A Na substitutional on Ga in wurtzite GaN (charge +1, spin 3/2, about C3v symmetry, nucleus: Ga with 4 N at 1.93 to 1.94 Å, 1.94 Å from the atom with the most spin, mean of 6 alike) was studied in r²SCAN on HSE06 geometries, where its nuclear quadrupole coupling constant (NQCC) of gallium-69 equals 11.8 MHz and its net spin within the atom's Voronoi cell equals -0.007 electrons.